Q: What does PBEsol ΔSCF on r²SCAN geometries give for an O atom (bonded to 1 Ti at 1.99 Å and 2 Hf at 2.00 to 2.21 Å; 3.2 Å from the defect's centre; 1.9 Å into the monoclinic HfO2(001) from the electrode's outer plane) at C on O's site (1.5 Å outside the electrode's outer plane) in a stack of monoclinic HfO2(001) between Ti3AlC(001) electrodes (remark: atoms' shifts narrowly missed their lab check; one small model of the interface; atoms move off their sites; the stack's own moments are left out; the shift's zero is unsure by a few tenths of an eV)?
A: The core-level O 1s binding-energy shift (relative to the mean line 3 to 5.5 Å from the metal in the monoclinic HfO2(001) without the defect) is -1.00 eV, the initial-state part of the O 1s shift (relative to the mean line 3 to 5.5 Å from the metal in the monoclinic HfO2(001) without the defect) is -0.45 eV and the final-state (screening) part of the O 1s shift (relative to the mean line 3 to 5.5 Å from the metal in the monoclinic HfO2(001) without the defect) is -0.55 eV.

Task: estimate the DFT-r2SCAN result for an O atom (bonded to 3 Ga; 3.31 Å from the defect) at an O vacancy holding two H (charge +2; as one H on metal and a hydroxyl; the missing O was bonded to 2 In and 1 Ga; nearest metals Ga at 1.9 Å, In at 2.3 Å, In at 2.4 Å, In at 3.4 Å and Ga at 3.5 Å) in amorphous ternary oxide containing indium and gallium in a mole ratio of 1 to 2 (remark: such values missed their lab check; a learned potential made the glass; includes a lasting rearrangement of the glass).
Answer: quadrupole coupling C_Q of ¹⁷O 6.45 MHz and field-gradient asymmetry η 0.26

Q: What does DFT-r2SCAN give for F_C at the C core of the 90° Shockley partial dislocation in cubic C1 Si1 (space group F-43m) (Burgers vector 1/6⟨112⟩, line along ⟨110⟩, glide plane (111), core structure: glide set, with the double-period reconstruction, one defect per 12.3 Å of line) (remark: an electronic state is unsure)?
A: The distance from F to its nearest atom (in the bulk, charge +2) is 1.79 Å, the Löwdin charge of F (in the bulk, charge +2) is -0.43 e and the Hirshfeld moment of F (in the bulk, charge +2) is 0.05 μB.

Task: estimate the DFT-r2SCAN result for a symmetric Σ7 (321)[-111] tilt grain boundary in RuAl (CsCl structure) decorated with Co on Al sites (solute concentration per unit boundary area: 3.0 nm⁻²).
Answer: shortest Co-Ru distance 2.37 Å, shortest Co-Al distance 2.79 Å, Bader charge of the Co solute 0.10 e, expansion normal to the boundary, relative to the clean one -0.04 Å and magnetic moment of the Co solute 1.99 μB

Q: What does DFT-r2SCAN give for an O atom (bonded to 4 In; 3.68 Å from the defect) at an O vacancy holding two H (charge +2; as one H on metal and a hydroxyl; the missing O was bonded to 3 In; nearest metals In at 1.9 Å, In at 2.3 Å, In at 2.7 Å, Zn at 3.3 Å and Zn at 3.4 Å) in amorphous ternary oxide containing indium and zinc in a mole ratio of 1 to 1 (remark: not checked against measurements; a learned potential made the glass; includes a lasting rearrangement of the glass; without the cell's charged background, about 0.2 eV higher per unit of positive charge; with the core hole its sign may differ)?
A: The initial-state O 1s binding-energy shift (relative to its element's mean in the defect-free film) is 0.33 eV and the initial-state O 1s binding-energy shift (relative to the same atom without the defect) is 0.07 eV.

Q: What does DFT-PBEsol give for the band of the O-H stretch of hydrogen-bonded OH bonded to Si (the 2nd highest in wavenumber of 3 such; one mode per cell) at the reacting site after the step O-SiMe3* + Sn(NMe2)4 → O-Sn(NMe2)3* + SiMe3(NMe2) (earlier: SiMe3(NMe2) binds at O-H and loses NMe2 as HNMe2) on α-cristobalite SiO2(101) surface with 4.9 single silanol groups per nm² (cell area 1.6 nm²) (remark: the product may have lower forms)?
A: The mean length of the stretching bonds is 1.017 Å.

Task: estimate the PBEsol ΔSCF on r²SCAN+rVV10 geometries result for a C atom (bonded to O and 2 C; one of 2 alike) of intact adsorbed 2,2,6,6-tetramethyl-3,5-heptanedione (enol) on Ru(0001)-(2×2) with 0.25 ML of O in hcp sites (surface concentration Γ = 0.57 nm⁻²) (remark: not checked against measurements).
Answer: core-level C 1s binding-energy shift (relative to C bonded to O and 2 C in gaseous Hthd, a mean over 2 such atoms, after adding the adsorbate-free surface's work function) -1.32 eV

Q: What does ωB97X-D3(BJ) give for gaseous V(NHMe)4⁻ (triplet, anion of: tetrakis(methylamido)vanadium)?
A: The Hirshfeld charge on the V atom is 0.35 e, the Hirshfeld charge on each methylamido ligand is -0.34 e, the Hirshfeld spin population on the V atom is 1.80 and the Hirshfeld spin population on each methylamido ligand is 0.05.

Task: estimate the r²SCAN+rVV10 result for cation-codoped polar orthorhombic ZrO2 containing La (6.25% of cation sites) and Ta (6.25% of cation sites) ((001)-oriented film at -2% epitaxial strain, biaxial, one Zr28La2Ta2O64 special quasirandom structure, uniform switching in which polar layers become spacers and vice versa).
Answer: mean travel of the anions relative to the cations 0.593 Å and effective charge of an anion over its travel -2.05 e

Q: What does DFT-PBEsol give for oxygen at the coincidence-lattice interface of iridium (111) with the nitrogen-terminated (111) face of TiN (one impurity atom per 1.02 nm², near-coincidence match of 16:13 surface cells, in-plane rotation 13.9°, misfit accommodated by straining TiN 0.8% and 0.8%) (remark: not checked against measurements; an idealized interface, with no sites tried inside the TiN)?
A: The segregation energy from a substitutional site in bulk Ir (negative if bound) (most stable site) is -2.75 eV.

Q: What does HISS give for the point defect Ir_{In} in c-In2O3 (In site surrounded by 6 O atoms averaging 2.18 Å away, m_tot(q = +1) = 1 μB, m_tot(q = 0) = 0 μB) (remark: the carrier changes its orbital on the way; such barriers missed their lab check, and real ones can be far lower)?
A: The classical capture barrier from the configuration-coordinate curves (electron capture at charge +1) is 0.01 eV and the Marcus capture barrier (electron capture at charge +1) is 0.01 eV.

Task: estimate the rev-vdW-DF2 result for SiFI adsorbed on the Si-terminated HfSi(210) surface (b < c < a) (remark: this method missed its lab check).
Answer: formation energy (against HF(g), SiH4(g), HI(g) and H2(g)) -3.03 eV

Q: What does r²SCAN molecular dynamics give for one impact of a neutral 25 eV Xe atom on (100)-oriented silicon with 10.2 × 10¹⁴ chlorine atoms/cm² added to its bare p(2×2) asymmetric-dimer surface (0° incidence (along the normal), aimed 0.1 Å from the top Si atom, passing an Cl 1.0 Å above the top at 1.85 Å and an Si at the top at 0.10 Å, slab temperature 0 K, depths from the uppermost host atom, positive into the slab) (remark: one trajectory, not a mean)?
A: The gain in potential energy (at 531.8 fs) is 9.73 eV and the gain in potential energy (at 573.8 fs) is 8.51 eV.

Q: What does rev-vdW-DF2 give for atomic H adsorbed on Ni/Si-terminated NiSi(111) precovered with 1.9 Me-amd per nm² (1.54 nm² cell, Me-amd: N,N'-dimethylacetamidinate) (remark: this method missed its lab check on clean surfaces; the search may have missed a lower arrangement of the layer; the clean surface's cell may differ in width)?
A: The change in adsorption energy from the clean surface (positive if weaker) is 0.06 eV.

Q: What does DFT-HSE06 give for Fe on Ga's site near the interface of amorphous Al2O3 on amorphous InGa3Zn2O8 (0.4 Å into the amorphous InGa3Zn2O8 from interface 1, at a site bonded to 4 O) (remark: one site in one model; one charge is only metastable; the glass itself may hold the carrier)?
A: The transition level above valence band of amorphous InGa3Zn2O8 (0/-1) is 3.26 eV, the transition level below conduction band of amorphous InGa3Zn2O8 (0/-1) is -0.40 eV, the transition level above valence band of amorphous Al2O3 (0/-1) is 3.00 eV and the transition level below conduction band of amorphous Al2O3 (0/-1) is 2.44 eV.

Q: What does DFT-r2SCAN give for a Zn atom (bonded to 4 O; 3.94 Å from the defect) at an O vacancy holding one H (charge +1; as H on metal; the missing O was bonded to 1 Ga and 3 Zn; nearest metals Zn at 1.7 Å, Zn at 2.1 Å, Zn at 2.2 Å, Ga at 3.0 Å and Zn at 3.4 Å) in amorphous ternary oxide containing gallium and zinc in a mole ratio of 1 to 5 (remark: not checked against measurements; a learned potential made the glass; without the cell's charged background, about 0.2 eV higher per unit of positive charge; with the core hole its sign may differ)?
A: The initial-state Zn 1s binding-energy shift (relative to its element's mean in the defect-free film) is 0.05 eV and the initial-state Zn 1s binding-energy shift (relative to the same atom without the defect) is -0.10 eV.

Task: estimate the LAK on r²SCAN geometries result for an O atom (bonded to 2 Ga and 2 Zn; 2.77 Å from the defect) at an O vacancy holding one H (charge +1; as H on metal; the missing O was bonded to 1 Ga and 3 Zn; nearest metals Zn at 2.0 Å, Zn at 2.0 Å, Ga at 2.1 Å, Zn at 2.1 Å and Ga at 3.2 Å) in amorphous ternary oxide containing gallium and zinc in a mole ratio of 1 to 1 (remark: such values missed their lab check; a learned potential made the glass).
Answer: quadrupole coupling C_Q of ¹⁷O 1.96 MHz

Q: What does B3LYP-D4/C-PCM with no outer waters give for the [TiCl(OH)4]²⁻ dianion in the aqueous phase (tbp, doublet)?
A: The highest harmonic wavenumber is 3791 cm-1.

Task: estimate the DFT-PBEsol result for vacancy-assisted diffusion of substitutional Pt on W sites in W (path: the lowest for long-range travel) (remark: this method missed its lab check).
Answer: migration volume (positive if pressure raises the barrier) 1.0 Å³, slope of the migration barrier with tensile biaxial strain in the (110) plane (minimum over orientations) -78 meV/%, slope of the migration barrier with tensile biaxial strain in the (110) plane (maximum over orientations) 49 meV/%, slope of the migration barrier with tensile strain under uniaxial stress along [100] (minimum over orientations) -15 meV/% and slope of the migration barrier with tensile strain under uniaxial stress along [100] (maximum over orientations) 4 meV/%

Task: estimate the r²SCAN ΔSCF on r²SCAN+rVV10 geometries result for a C atom (bonded to 3 H and C; one of 6 alike) of intact adsorbed W(NtBu)2(NMe2)2 on uncovered, distorted (100) face of TaN in its cubic phase (surface concentration Γ = 0.65 nm⁻²) (remark: not checked against measurements; the thin slab distorts; the surface is metastable, as it has a lower form; the slab is probably too thin, so it may be 0.4 eV off; at best metastable, as a reacted form is lower; a bond of the surface opens).
Answer: initial-state part of the C 1s shift (relative to C bonded to 3 H and C in gaseous W(NtBu)2(NMe2)2, after adding the adsorbate-free surface's work function) 0.50 eV

Task: estimate the LAK with a full core hole on r²SCAN geometries result for an O atom (neighbours Ga at 1.87 Å (which has 4 O), In at 2.09 Å (6 O), In at 2.12 Å (5 O)) in InGaZnO4 (amorphous, low density, 4.75 g/cm³) (sample 5, generated by quenching, no defect introduced, smeared by 1 eV, energy axis anchored to the peak position measured for ZnO) (remark: such values missed their lab check; a learned potential made the glass).
Answer: onset of the O K-edge absorption (where the cross-section reaches 0.25 Mb) 531.50 eV, centroid of the O K-edge absorption (over 528 to 548 eV) 538.45 eV, peak energy of the O K-edge absorption (1st of 3 peaks) 533.0 eV, peak energy of the O K-edge absorption (2nd of 3 peaks) 535.8 eV and peak energy of the O K-edge absorption (3rd of 3 peaks) 538.1 eV

Task: estimate the HSE06 on r²SCAN geometries result for an O atom (bonded to 1 In and 3 Zn at 1.94 to 2.24 Å) in amorphous ternary oxide containing indium and zinc in a mole ratio of 2 to 1 (pristine structure from quench run 4) (remark: such values missed their lab check; a learned potential made the glass; the sign means little, as η is near 1).
Answer: quadrupole coupling C_Q of ¹⁷O -2.53 MHz

Task: estimate the PBEsol ΔSCF on r²SCAN geometries result for Be on B's site next to interstitial H in h-BN (space group P63/mmc) (at the measured lattice, charge 0, atom: Be with 3 N at 1.53 to 1.65 Å, part of the defect) (remark: such values missed their lab check, which had only other elements).
Answer: core-level Be 1s binding-energy shift (relative to Be on B's site at charge -1) 2.05 eV

Task: estimate the DFT-r2SCAN result for vacancy-mediated Ca diffusion in orthorhombic titanium silicide TiSi2 (space group Fddd) (Si-substitutional, in a pair with V_Si, axes chosen so that c > b > a, rich limits at Δμi = 0 or zero vacancy formation energy, whichever is reached first, without other compounds) (remark: this method missed its lab check; diffusion in real samples may be far faster).
Answer: activation energy of diffusion with equilibrium vacancies (Ti-rich) 1.99 eV and activation energy of diffusion with equilibrium vacancies (Si-rich) 2.78 eV

Task: estimate the TASK on r²SCAN+rVV10 geometries result for a zero-bias MIM junction of FE Hf0.5Zr0.5O2(001) (Pca2_1) with W(110) on both sides (8 cation monolayers, ordered alloy, bcc W epitaxially strained to the film, abrupt interfaces, single domain, cubic fluorite reference for P, modified top interface (outermost cations all Al, 1/2 O vacancies per outermost cation), P directed from the film into the top electrode) (remark: not checked against measurements).
Answer: out-of-plane electric field in the film (negative if it opposes the polarization) 0.3 MV/cm

Task: estimate the DFT-r2SCAN result for a vacancy of Be in wurtzite BeO (space group P63mc) (net spin 2 μB at charge 0 and 1 μB at charge -1) (remark: such values missed their lab check).
Answer: relaxation energy (charge 0, from the geometry of charge -1) 0.61 eV, Huang Rhys factor (charge 0, from the geometry of charge -1) 5.4, effective phonon energy (charge 0, along the 0/-1 configuration coordinate) 90 meV, relaxation energy (charge -1, from the geometry of charge 0) 0.66 eV, Huang Rhys factor (charge -1, from the geometry of charge 0) 5.7 and effective phonon energy (charge -1, along the 0/-1 configuration coordinate) 98 meV

Task: estimate the RPBE on r²SCAN geometries result for the point defect W_{Nb} in tetragonal Nb-Al compound NbAl3 (space group I4/mmm) (rich limits from the elemental reference phases or the onset of spontaneous vacancy formation, neglecting secondary compound phases) (remark: not checked against measurements).
Answer: solution energy (Nb-rich, W from bulk W) 1.08 eV and solution energy (Al-rich, W from bulk W) -0.60 eV

Q: What does optB88-vdW//rev-vdW-DF2 give for the reaction Ir(Me-amd)(CO)2* → Ir(Me-amd)(CO)* + CO* on Ir(111) precovered with 7.4 Si per nm² (1.61 nm² cell, Me-amd: N,N'-dimethylacetamidinate) (remark: the same calculation in rev-vdW-DF2 missed its lab check on clean surfaces' barriers; the barrier may be far too high, as the path may not begin at the reactant's lowest pose; it binds differently on the clean surface)?
A: The energy of the transition state less that on the clean surface, both relative to the gas is 1.99 eV.

Q: What does r²SCAN+rVV10 give for a SnS2-supported SnSSe layer (Se-Sn-S upward) in AbC CaB registry (stacking notation starts at the bottom, capitals mark anions, common in-plane lattice imposed on the layers) (remark: not checked against measurements)?
A: The energy relative to AbC AbC stacking is 74.15 meV per unit cell, the interlayer spacing between the facing atomic planes is 3.825 Å and the electrostatic potential step (vacuum above minus below) is -319.5 mV.

Task: estimate the B2GP-PLYP-D3(BJ)//ωB97X-D3(BJ) result for the gas-phase dissociative ionization e⁻ + P(NMe2)3 → P(NMe2)2 + NMe2⁺ (rearranged) + 2 e⁻ (remark: not checked against measurements).
Answer: thermochemical threshold energy at 0 K 8.64 eV

Task: estimate the r²SCAN+rVV10 result for the reaction Si-CH3 + CH3OH → Si-OCH3 + CH4 of one molecule with one Si-CH3 bond in organosilicate glass (SiCOH) with one methyl group to each Si (modelled as Si22C22O33H66) (at one 1.84 Å bond picked for a low transition state, with the attacked Si bonded to 3 O and 1 C, and the leaving C to 3 H and 1 Si at angles of 111°, 111° and 112° to the bond) (remark: this method missed its lab check on reaction energies; the glass is a bond-switching model).
Answer: free energy of reaction (each gas at 1 bar, with the by-product removed to the gas, 25 °C) -1.13 eV, free energy of reaction (each gas at 1 bar, with the by-product removed to the gas, 400 °C) -1.01 eV and free energy of reaction (each gas at 1 bar, with the by-product removed to the gas, 900 °C) -0.83 eV

Task: estimate the HSE06 on r²SCAN geometries result for an O atom (bonded to 2 Ga; to 3 Ga without the defect; 1.53 Å from the defect) at interstitial H (charge +1; as a hydroxyl; nearest metals Ga at 2.3 Å, Ga at 2.5 Å, Ga at 2.5 Å, Ga at 2.9 Å and Zn at 3.0 Å) in amorphous In-Ga-Zn-O (In:Ga:Zn = 2:3:1) (remark: such values missed their lab check; a learned potential made the glass; includes a lasting rearrangement of the glass).
Answer: quadrupole coupling C_Q of ¹⁷O -4.60 MHz